Relaxed structures from a DFT study of Al on Zn's site next to a vacancy of S in ZnS (F-43m)

They can include metastable forms and reference structures, such as a clean host or a free molecule. Learned potentials proposed many of the starting structures, and made any amorphous part.

A periodic cell (AlS127Zn127, charge +3), relaxed in r2SCAN:
255
Lattice="-10.7804 10.7804 10.7804 10.7804 -10.7804 10.7804 10.7804 10.7804 -10.7804" pbc="T T T"
S 9.425 9.411 -9.41
S 6.745 9.437 -6.734
S 12.105 9.411 -6.73
Zn 8.085 8.07 -5.39
Zn 13.489 8.031 -5.344
Zn 7.992 13.522 -5.297
S 9.428 9.437 -4.05
S 14.823 4.047 -4.043
S 6.739 6.737 -4.044
S 12.115 6.726 -4.034
S 4.04 9.427 -4.042
S 6.725 12.106 -4.031
S 4.045 14.814 -4.046
Zn 8.093 5.391 -2.701
Zn 13.474 5.379 -2.688
Zn 5.396 8.09 -2.701
Zn 10.779 8.08 -2.683
Zn 8.087 10.774 -2.672
Zn 5.375 13.475 -2.68
Zn 2.697 16.155 -2.698
S 14.82 1.352 -1.353
S 1.351 14.817 -1.352
S 6.741 14.814 -1.35
S 6.737 4.038 -1.349
S 12.125 4.041 -1.348
S 4.042 6.733 -1.347
S 9.429 6.737 -1.348
S 6.737 9.427 -1.345
S 12.124 9.428 -1.345
S 4.041 12.121 -1.346
S 9.43 12.123 -1.34
Zn 3.055 3.03 -0.36
Zn 5.455 0.002 0.002
Zn 10.785 -0.001 -0.001
Zn 18.779 2.635 -0.032
Zn 8.115 2.703 -0.012
Zn 13.464 2.692 -0.003
Zn 5.445 5.436 -0.013
Zn 10.784 5.392 -0.003
Zn 16.148 5.389 -0.007
Zn 0.06 5.477 -0.032
Zn 2.717 8.126 -0.023
Zn 8.096 8.093 0.001
Zn 13.474 8.08 0.004
Zn 0.003 10.792 -0.003
Zn 5.395 10.785 0.001
Zn 2.696 13.471 -0.001
Zn 8.083 13.474 0.012
Zn 5.393 16.155 -0.002
Zn 2.693 18.8 0.002
S 6.766 1.344 1.344
S 12.128 1.346 1.345
S 17.479 1.347 1.347
S 9.438 4.044 1.346
S 14.815 4.045 1.342
S 12.127 6.737 1.345
S 1.348 6.777 1.347
S 1.349 12.128 1.345
S 6.738 12.125 1.349
S 4.047 14.817 1.344
S 1.351 17.49 1.344
S 14.82 -1.353 1.352
S -1.345 4.04 1.356
S 4.064 4.05 1.37
S 6.75 6.747 1.36
S 4.048 9.436 1.352
S 9.434 9.433 1.35
Zn 18.779 -0.032 2.635
Zn 2.727 5.477 2.636
Zn 8.115 -0.012 2.703
Zn 13.464 -0.003 2.692
Zn 5.465 2.687 2.687
Zn 10.784 2.692 2.691
Zn 16.121 2.703 2.702
Zn 8.105 5.392 2.695
Zn 13.463 5.392 2.693
Zn -0.008 8.135 2.702
Zn 5.396 8.097 2.697
Zn 10.782 8.083 2.69
Zn 2.698 10.792 2.692
Zn 8.083 10.778 2.691
Zn 0.003 13.472 2.691
Zn 5.393 13.471 2.694
Zn 2.707 16.141 2.703
Zn 0.008 18.791 2.687
Zn 3.055 -0.36 3.03
Al -0.404 3.099 3.099
S 14.824 -4.043 4.047
S 6.737 -1.349 4.038
S 12.125 -1.348 4.041
S 9.438 1.347 4.044
S 14.815 1.343 4.045
S -1.345 1.356 4.039
S 1.339 4.04 4.04
S 6.747 4.044 4.044
S 12.13 4.037 4.037
S 17.509 4.041 4.041
S -1.347 6.747 4.041
S 4.039 6.731 4.047
S 9.438 6.739 4.045
S 1.352 9.441 4.045
S 6.738 9.432 4.047
S -1.342 12.126 4.037
S 4.043 12.131 4.041
S 9.431 12.127 4.037
S -4.044 14.818 4.045
S 1.348 14.818 4.044
S -1.349 17.509 4.044
S 4.064 1.37 4.05
Zn 8.093 -2.701 5.391
Zn 13.475 -2.688 5.379
Zn 5.445 -0.013 5.436
Zn 10.784 -0.003 5.392
Zn 16.148 -0.007 5.389
Zn 8.105 2.695 5.392
Zn 13.463 2.693 5.392
Zn 5.406 5.39 5.39
Zn 10.78 5.378 5.378
Zn 16.146 5.406 5.406
Zn -2.711 8.11 5.406
Zn 2.702 8.108 5.389
Zn 8.084 8.079 5.382
Zn 0.002 10.793 5.392
Zn 5.383 10.781 5.379
Zn 10.772 10.768 5.361
Zn -2.684 13.476 5.378
Zn 2.698 13.472 5.392
Zn 8.083 13.475 5.37
Zn -5.384 16.172 5.382
Zn 0 16.15 5.392
Zn 0.06 -0.032 5.477
Zn 2.727 2.635 5.477
Zn -0.047 5.483 5.483
S 6.739 -4.044 6.737
S 12.115 -4.034 6.726
S 4.042 -1.347 6.733
S 9.429 -1.348 6.737
S 12.127 1.345 6.737
S 6.75 1.36 6.747
S -1.346 4.041 6.747
S 4.039 4.047 6.73
S 9.438 4.045 6.739
S -4.041 6.736 6.736
S 1.369 6.75 6.75
S 6.739 6.737 6.737
S 12.144 6.72 6.72
S -6.731 9.426 6.729
S -1.338 9.43 6.735
S 4.048 9.435 6.739
S 9.438 9.432 6.738
S -4.025 12.112 6.72
S 1.35 12.129 6.737
S 6.728 12.141 6.726
S -6.737 14.818 6.738
S -1.35 14.818 6.739
S 1.348 1.347 6.776
Zn 13.489 -5.344 8.03
Zn 10.779 8.033 8.033
Zn 8.039 10.767 8.03
Zn -5.338 13.477 8.033
Zn 8.085 -5.39 8.069
Zn 5.396 -2.701 8.089
Zn 10.779 -2.683 8.08
Zn 2.717 -0.022 8.126
Zn 8.096 0.001 8.092
Zn 13.474 0.004 8.08
Zn -0.008 2.703 8.135
Zn 5.396 2.697 8.097
Zn 10.782 2.69 8.082
Zn -2.711 5.406 8.11
Zn 2.702 5.389 8.108
Zn 8.084 5.382 8.079
Zn -5.388 8.083 8.083
Zn 0.001 8.1 8.1
Zn 5.386 8.079 8.079
Zn -2.68 10.779 8.083
Zn 2.691 10.782 8.08
Zn 0.004 13.474 8.083
Zn 5.378 13.477 8.08
S 9.425 -9.41 9.411
S 6.745 -6.733 9.437
S 12.105 -6.73 9.411
S 9.428 -4.05 9.437
S 4.04 -4.042 9.427
S 6.737 -1.345 9.427
S 12.124 -1.344 9.428
S 4.048 1.352 9.436
S 9.435 1.35 9.433
S 1.352 4.045 9.441
S 6.738 4.047 9.432
S -6.731 6.729 9.426
S -1.338 6.735 9.43
S 4.048 6.739 9.435
S 9.438 6.738 9.431
S -9.397 9.405 9.405
S -4.034 9.426 9.426
S 1.355 9.435 9.435
S 6.743 9.434 9.434
S -6.71 12.092 9.405
S -1.341 12.124 9.429
Zn 10.445 10.42 10.42
Zn 8.087 -2.672 10.774
Zn 0.003 -0.003 10.792
Zn 5.395 0.001 10.785
Zn 2.698 2.692 10.792
Zn 8.084 2.691 10.778
Zn 0.002 5.392 10.792
Zn 5.383 5.379 10.781
Zn 10.772 5.361 10.768
Zn 8.039 8.03 10.767
Zn -2.68 8.083 10.779
Zn 2.691 8.08 10.782
Zn 5.35 10.758 10.758
S 6.726 -4.031 12.106
S 4.041 -1.346 12.12
S 9.43 -1.34 12.123
S 1.349 1.345 12.128
S 6.738 1.349 12.125
S -1.342 4.037 12.126
S 4.043 4.041 12.131
S 9.431 4.037 12.127
S -4.025 6.72 12.112
S 1.35 6.737 12.129
S 6.728 6.726 12.141
S -6.71 9.405 12.092
S -1.342 9.429 12.124
Zn 7.992 -5.297 13.522
Zn 5.375 -2.68 13.474
Zn 2.696 -0.001 13.47
Zn 8.083 0.012 13.474
Zn 0.003 2.692 13.472
Zn 5.393 2.694 13.471
Zn -2.684 5.379 13.475
Zn 2.698 5.392 13.472
Zn 8.083 5.37 13.475
Zn -5.338 8.033 13.477
Zn 0.005 8.083 13.474
Zn 5.378 8.08 13.477
S 4.045 -4.046 14.814
S 1.351 -1.352 14.817
S 6.741 -1.35 14.814
S 4.047 1.344 14.817
S -4.044 4.045 14.818
S 1.349 4.044 14.818
S -6.737 6.738 14.818
S -1.35 6.739 14.818
Zn 2.707 2.703 16.141
Zn 2.697 -2.698 16.155
Zn 5.393 -0.002 16.155
Zn -5.384 5.382 16.172
Zn 0 5.392 16.15
S 1.351 1.344 17.49
S -1.349 4.044 17.509
Zn 2.693 0.002 18.8
Zn 0.008 2.687 18.791

A periodic cell (AlS127Zn127, charge +3), relaxed in HSE06:
255
Lattice="-10.8506 10.8506 10.8506 10.8506 -10.8506 10.8506 10.8506 10.8506 -10.8506" pbc="T T T"
Zn 11.19 7.777 -7.777
Zn 7.777 11.19 -7.777
S 9.463 6.754 -6.754
S 6.754 9.463 -6.754
Zn 5.425 5.426 -5.426
Zn 10.854 5.371 -5.371
Zn 8.142 8.143 -5.362
Zn 10.843 10.843 -5.353
Zn 5.371 10.854 -5.371
S 4.069 4.069 -4.069
S 9.479 4.052 -4.052
S 14.922 4.068 -4.068
S 6.777 6.777 -4.063
S 12.205 6.781 -4.071
S 4.051 9.48 -4.052
S 6.781 12.205 -4.071
S 4.068 14.922 -4.068
S 9.492 9.493 -4.043
Zn 5.453 2.731 -2.731
Zn 10.852 2.701 -2.702
Zn 16.264 2.713 -2.713
Zn 8.138 5.425 -2.699
Zn 13.567 5.42 -2.705
Zn 2.73 5.453 -2.731
Zn 5.425 8.138 -2.699
Zn 10.861 8.127 -2.685
Zn 2.701 10.853 -2.701
Zn 8.127 10.861 -2.685
Zn 5.419 13.568 -2.705
Zn 2.712 16.264 -2.713
S 4.078 1.357 -1.357
S 9.494 1.352 -1.352
S 14.913 1.358 -1.358
S 1.357 4.079 -1.357
S 12.203 4.071 -1.36
S 9.492 6.779 -1.352
S 1.352 9.494 -1.352
S 6.779 9.493 -1.352
S 4.071 12.204 -1.36
S 1.358 14.913 -1.359
S 6.78 4.068 -1.349
S 4.068 6.781 -1.349
Al 0.419 0.419 -0.419
Zn 2.813 2.813 -0.051
Zn 5.477 0.01 -0.01
Zn 10.848 -0.002 0.002
Zn 16.204 -0.007 0.007
Zn 8.152 2.716 0
Zn 13.545 2.716 -0.002
Zn 5.443 5.444 -0.001
Zn 10.851 5.424 0.003
Zn 0.009 5.478 -0.01
Zn 8.139 8.139 0.003
Zn 2.716 8.152 0
Zn -0.003 10.849 0.002
Zn 10.848 10.848 0.002
Zn 5.424 10.851 0.003
Zn 2.716 13.545 -0.002
Zn -0.008 16.204 0.007
S 1.35 1.35 1.334
S 17.611 1.368 1.335
S 14.907 4.082 1.342
S 4.081 14.908 1.342
S 1.367 17.611 1.335
S 4.11 -1.355 1.355
S 9.496 -1.357 1.357
S 14.894 -1.358 1.358
S 6.791 1.36 1.359
S 12.204 1.359 1.356
S -1.355 4.11 1.355
S 4.083 4.084 1.376
S 9.497 4.07 1.357
S 1.36 6.791 1.359
S 6.785 6.786 1.362
S 12.206 6.784 1.352
S -1.357 9.496 1.357
S 4.07 9.498 1.357
S 9.494 9.494 1.355
S 1.359 12.204 1.356
S 6.784 12.206 1.352
S -1.358 14.894 1.358
Zn 5.468 -2.735 2.735
Zn 10.847 -2.711 2.711
Zn 16.212 -2.708 2.708
Zn 2.799 -0.062 2.74
Zn 8.151 -0.002 2.714
Zn 13.535 0.01 2.723
Zn 5.449 2.711 2.717
Zn 10.849 2.716 2.713
Zn -0.063 2.8 2.741
Zn 16.219 2.764 2.725
Zn 2.711 5.449 2.717
Zn 8.14 5.421 2.706
Zn 13.552 5.436 2.711
Zn -2.735 5.468 2.735
Zn 5.421 8.141 2.706
Zn 10.848 8.137 2.699
Zn -0.003 8.151 2.714
Zn -2.712 10.848 2.711
Zn 2.716 10.849 2.714
Zn 8.136 10.848 2.699
Zn 0.01 13.536 2.723
Zn 5.436 13.553 2.711
Zn -2.708 16.213 2.708
Zn 2.763 16.219 2.725
S 4.066 -4.068 4.068
S 9.488 -4.065 4.065
S 14.913 -4.073 4.073
S 6.786 -1.351 4.073
S 12.202 -1.358 4.071
S 1.367 -1.335 4.09
S -1.335 1.368 4.09
S 4.06 1.36 4.06
S 9.499 1.356 4.067
S 14.921 1.354 4.07
S -4.068 4.066 4.068
S 1.359 4.061 4.06
S 6.784 4.071 4.072
S 12.212 4.071 4.068
S -1.351 6.786 4.073
S 4.07 6.785 4.072
S 9.499 6.778 4.064
S -4.065 9.489 4.065
S 1.355 9.499 4.067
S 6.778 9.5 4.064
S -1.358 12.203 4.071
S 4.071 12.212 4.068
S -4.074 14.913 4.074
S 1.354 14.922 4.07
Zn 5.432 -5.431 5.431
Zn 10.851 -5.407 5.407
Zn 8.144 -2.71 5.429
Zn 13.549 -2.712 5.426
Zn 5.438 0.003 5.429
Zn 10.847 0.001 5.426
Zn 2.712 2.713 5.437
Zn 8.139 2.702 5.415
Zn 13.556 2.717 5.431
Zn -5.432 5.432 5.431
Zn 0.003 5.438 5.429
Zn 5.419 5.419 5.418
Zn 10.853 5.422 5.412
Zn -2.71 8.144 5.429
Zn 2.702 8.14 5.415
Zn 8.116 8.116 5.382
Zn 13.562 8.133 5.401
Zn 0 10.848 5.426
Zn -5.407 10.852 5.407
Zn 5.422 10.854 5.412
Zn -2.713 13.549 5.426
Zn 2.717 13.556 5.431
Zn 8.133 13.562 5.401
Zn 2.764 -2.725 5.482
Zn -2.725 2.764 5.482
S 9.495 9.496 6.74
S 9.474 -6.767 6.767
S 6.778 -4.066 6.78
S 12.199 -4.07 6.783
S 9.493 -1.353 6.781
S 4.081 -1.342 6.793
S 1.358 1.358 6.788
S 6.782 1.362 6.78
S 12.21 1.353 6.779
S -1.342 4.082 6.794
S 4.068 4.068 6.779
S 9.508 4.057 6.769
S -4.066 6.779 6.78
S 1.361 6.782 6.78
S 6.783 6.783 6.784
S 12.21 6.79 6.79
S -6.767 9.475 6.767
S -1.353 9.494 6.781
S 4.057 9.509 6.769
S -4.07 12.199 6.783
S 1.353 12.211 6.779
S 6.79 12.21 6.79
Zn 10.901 -8.037 8.037
Zn -8.038 10.901 8.037
Zn 8.133 -5.401 8.139
Zn 5.436 -2.711 8.148
Zn 10.85 -2.699 8.134
Zn 8.137 -0.002 8.135
Zn 5.419 2.705 8.134
Zn 10.852 2.695 8.135
Zn -2.711 5.436 8.148
Zn 2.705 5.42 8.134
Zn 8.125 5.369 8.087
Zn -5.402 8.133 8.139
Zn -0.002 8.137 8.135
Zn 5.368 8.126 8.087
Zn 10.788 8.11 8.05
Zn 8.11 10.789 8.051
Zn -2.699 10.85 8.135
Zn 2.694 10.852 8.134
Zn 2.716 0.002 8.156
Zn 0.001 2.716 8.156
S 9.517 -9.5 9.5
S 6.79 -6.79 9.491
S 4.071 -4.068 9.489
S 9.491 -4.059 9.49
S 1.359 -1.356 9.497
S 6.784 -1.352 9.495
S -1.356 1.359 9.497
S 4.071 1.36 9.497
S 9.494 1.353 9.491
S -4.069 4.071 9.489
S 1.36 4.071 9.497
S 6.781 4.071 9.496
S -6.79 6.79 9.491
S -1.352 6.784 9.495
S 4.071 6.781 9.496
S 9.515 6.761 9.483
S -9.501 9.517 9.5
S -4.06 9.491 9.49
S 1.353 9.495 9.491
S 6.761 9.516 9.483
Zn 7.776 7.777 10.511
Zn 5.422 -5.412 10.848
Zn 2.701 2.701 10.849
Zn 8.127 2.685 10.84
Zn -5.413 5.422 10.848
Zn 5.371 5.371 10.847
Zn 2.685 8.127 10.84
Zn 8.11 -8.051 10.912
Zn 2.716 -2.714 10.852
Zn 8.136 -2.699 10.853
Zn 5.424 -0.003 10.85
Zn -2.714 2.716 10.852
Zn -0.003 5.424 10.85
Zn -8.051 8.11 10.912
Zn -2.7 8.137 10.853
S 6.778 -4.064 12.202
S 4.07 -1.357 12.204
S 1.352 1.352 12.207
S 6.779 1.352 12.209
S -1.358 4.07 12.204
S 4.051 4.052 12.222
S -4.065 6.778 12.202
S 1.352 6.779 12.209
S 6.753 6.754 12.238
Zn 2.716 0 13.549
Zn -0.001 2.716 13.549
Zn 5.421 -2.706 13.56
Zn 5.425 2.699 13.563
Zn -2.707 5.421 13.56
Zn 2.698 5.425 13.563
S 4.07 -4.072 14.916
S 1.36 -1.359 14.91
S 4.068 1.349 14.92
S -1.36 1.36 14.91
S -4.072 4.071 14.916
S 1.348 4.068 14.92
Zn 0.009 0.01 16.223
Zn 2.73 2.731 16.248
S 1.357 1.357 17.622

A periodic cell (AlS127Zn127, charge +1), relaxed in r2SCAN:
255
Lattice="-10.7804 10.7804 10.7804 10.7804 -10.7804 10.7804 10.7804 10.7804 -10.7804" pbc="T T T"
S 9.411 6.73 -6.714
S 6.73 9.412 -6.714
Zn 10.782 5.363 -5.357
Zn 5.362 10.783 -5.357
Zn 8.091 8.092 -5.338
Zn 10.769 10.77 -5.333
S 9.421 4.035 -4.032
S 6.732 6.733 -4.034
S 12.125 6.738 -4.034
S 4.034 9.422 -4.031
S 9.431 9.431 -4.006
S 6.737 12.126 -4.034
Zn 8.075 5.382 -2.679
Zn 13.48 5.383 -2.688
Zn 5.382 8.075 -2.679
Zn 10.788 8.076 -2.663
Zn 8.076 10.788 -2.663
Zn 5.383 13.48 -2.688
S 17.528 4.027 -1.355
S 4.027 17.529 -1.354
S 6.723 4.03 -1.34
S 12.127 4.039 -1.348
S 4.03 6.724 -1.34
S 9.427 6.73 -1.338
S 6.729 9.427 -1.338
S 4.038 12.127 -1.348
Zn 2.618 2.618 -0.013
Zn 8.085 2.688 0.001
Zn 13.471 2.686 -0.004
Zn 5.353 5.353 0.009
Zn 10.78 5.382 0.005
Zn 2.688 8.085 0.001
Zn 8.073 8.074 0.011
Zn 5.381 10.78 0.005
Zn 2.686 13.471 -0.004
S 14.829 -1.346 1.346
S 1.159 1.159 1.263
S 6.734 1.343 1.349
S 12.129 1.342 1.347
S 17.498 1.359 1.323
S 3.979 3.979 1.335
S 9.43 4.036 1.348
S 14.818 4.046 1.338
S 1.342 6.734 1.349
S 6.714 6.714 1.342
S 12.129 6.736 1.342
S 4.035 9.43 1.348
S 9.432 9.433 1.34
S 1.342 12.129 1.347
S 6.736 12.129 1.342
S -1.347 14.829 1.346
S 4.046 14.819 1.338
S 1.358 17.499 1.323
S 9.433 -1.348 1.351
S -1.349 9.433 1.351
Zn 5.396 -2.695 2.698
Zn 2.67 -0.014 2.658
Zn 8.089 0.002 2.699
Zn 13.473 -0.006 2.693
Zn -0.015 2.67 2.658
Zn 5.376 2.686 2.69
Zn 10.779 2.69 2.694
Zn 16.141 2.721 2.701
Zn -2.696 5.396 2.698
Zn 2.685 5.377 2.69
Zn 8.076 5.382 2.69
Zn 13.471 5.394 2.694
Zn 0.002 8.089 2.699
Zn 5.382 8.076 2.69
Zn 10.779 8.084 2.686
Zn 2.69 10.779 2.694
Zn 8.083 10.779 2.686
Zn -0.007 13.474 2.693
Zn 5.393 13.471 2.694
Zn 2.72 16.141 2.701
Zn 18.62 0.224 2.919
Zn 0.224 18.62 2.919
S 4.037 -4.039 4.043
S 9.433 -4.046 4.046
S 6.733 -1.344 4.043
S 12.129 -1.35 4.044
S 4.003 1.331 4.015
S 14.826 1.343 4.044
S 9.43 1.353 4.048
S -4.04 4.038 4.043
S 1.33 4.004 4.015
S 6.723 4.035 4.036
S 12.129 4.04 4.039
S -1.345 6.733 4.043
S 4.034 6.723 4.036
S 9.429 6.734 4.03
S -4.047 9.433 4.046
S 1.352 9.43 4.048
S 6.734 9.43 4.03
S -1.35 12.13 4.044
S 4.04 12.129 4.039
S 1.343 14.826 4.044
S 1.34 -1.338 4.062
S -1.338 1.341 4.062
Zn 5.393 -5.393 5.391
Zn 2.719 -2.703 5.425
Zn 8.086 -2.694 5.389
Zn 13.48 -2.702 5.379
Zn 5.382 0.009 5.38
Zn 10.779 0 5.388
Zn -2.704 2.72 5.425
Zn 2.694 2.694 5.389
Zn 8.083 2.708 5.396
Zn 13.47 2.696 5.391
Zn 0.008 5.382 5.38
Zn 5.393 5.393 5.391
Zn 10.773 5.387 5.38
Zn -2.695 8.086 5.389
Zn 2.707 8.084 5.396
Zn 8.084 8.084 5.375
Zn 0 10.779 5.388
Zn 5.386 10.774 5.38
Zn 10.775 10.775 5.366
Zn -2.703 13.481 5.379
Zn 2.695 13.471 5.391
S 6.738 -4.045 6.736
S 12.131 -4.049 6.735
S 4.046 -1.337 6.746
S 9.431 -1.346 6.735
S 1.349 1.349 6.745
S 12.126 1.348 6.736
S 6.727 1.357 6.733
S -1.338 4.047 6.746
S 4.042 4.042 6.733
S 14.823 4.042 6.735
S 9.426 4.064 6.748
S -4.045 6.739 6.737
S 1.356 6.728 6.733
S 6.744 6.745 6.735
S 12.136 6.738 6.719
S -1.347 9.431 6.735
S 4.063 9.427 6.748
S 9.434 9.434 6.723
S -4.05 12.132 6.734
S 1.348 12.126 6.736
S 6.738 12.136 6.719
S 4.042 14.824 6.735
Zn 10.769 8.05 8.05
Zn 8.049 10.769 8.049
Zn 8.09 -5.391 8.078
Zn 13.471 -5.4 8.085
Zn 5.398 -2.695 8.089
Zn 10.782 -2.694 8.077
Zn 2.703 0.011 8.104
Zn 8.08 0.005 8.077
Zn 13.465 0.001 8.09
Zn 0.01 2.704 8.104
Zn 5.401 2.718 8.094
Zn 10.773 2.698 8.077
Zn -2.696 5.399 8.089
Zn 2.717 5.402 8.094
Zn 8.097 5.434 8.111
Zn 13.469 5.387 8.075
Zn -5.392 8.09 8.079
Zn 0.005 8.081 8.077
Zn 5.433 8.097 8.111
Zn -2.694 10.782 8.077
Zn 2.698 10.773 8.077
Zn -5.4 13.471 8.085
Zn 0 13.465 8.09
Zn 5.387 13.47 8.075
S 12.111 -6.754 9.439
S 4.049 -4.046 9.431
S 9.432 -4.043 9.427
S 1.355 -1.343 9.442
S 6.741 -1.344 9.431
S 12.122 -1.35 9.434
S 9.43 1.35 9.427
S -1.344 1.356 9.442
S 4.055 1.364 9.437
S -4.047 4.05 9.431
S 12.126 4.044 9.427
S 1.363 4.055 9.438
S 6.755 4.07 9.441
S -1.345 6.741 9.431
S 4.07 6.755 9.441
S -4.043 9.432 9.427
S 1.349 9.43 9.427
S -6.754 12.111 9.439
S -1.35 12.122 9.434
S 4.044 12.126 9.427
S 9.437 6.799 9.467
S 6.799 9.438 9.466
S 12.063 9.454 9.456
S 9.453 12.064 9.456
Zn 10.748 5.38 10.744
Zn 5.379 10.749 10.744
Zn 8.098 -8.078 10.771
Zn 5.4 -5.393 10.776
Zn 10.777 -5.378 10.776
Zn 2.704 -2.697 10.784
Zn 8.089 -2.691 10.778
Zn 0.011 0.011 10.79
Zn 5.397 0.006 10.78
Zn 10.773 0.001 10.778
Zn -2.698 2.705 10.784
Zn 2.737 2.738 10.79
Zn 8.087 2.698 10.776
Zn -5.394 5.4 10.776
Zn 0.005 5.397 10.78
Zn 5.503 5.503 10.801
Zn -8.079 8.099 10.771
Zn -2.691 8.089 10.778
Zn 2.697 8.087 10.776
Al 10.457 10.458 10.832
Zn -5.379 10.777 10.776
Zn 0.001 10.773 10.778
Zn 8.513 8.514 10.902
S 9.431 -6.742 12.121
S 6.743 -4.046 12.124
S 4.05 -1.345 12.125
S 1.371 1.371 12.118
S 6.742 1.353 12.128
S -1.346 4.05 12.125
S 4.107 4.107 12.112
S -4.046 6.743 12.124
S 1.353 6.743 12.128
S 6.919 6.92 12.07
S -6.742 9.431 12.121
Zn 8.062 5.421 13.422
Zn 5.42 8.062 13.422
Zn 5.395 -2.693 13.471
Zn 2.702 0.009 13.465
Zn 8.081 0.001 13.477
Zn 0.009 2.703 13.465
Zn 5.397 2.714 13.465
Zn -2.694 5.395 13.471
Zn 2.713 5.398 13.465
Zn 0.001 8.082 13.477
S 4.047 -4.044 14.817
S 1.351 -1.344 14.806
S -1.345 1.352 14.806
S 4.051 1.358 14.812
S -4.044 4.048 14.817
S 1.358 4.051 14.812
S 6.75 4.069 14.805
S 4.068 6.751 14.805
Zn 5.387 -5.387 16.171
Zn 2.697 -2.69 16.152
Zn 5.382 0.003 16.169
Zn -2.69 2.698 16.152
Zn 2.699 2.7 16.156
Zn 0.003 5.383 16.169
Zn 5.389 5.39 16.163
S 4.024 -1.344 17.525
S 1.343 1.343 17.501
S -1.344 4.024 17.525
S 4.041 4.042 17.515
Zn 2.68 0.017 18.858
Zn 0.016 2.681 18.858
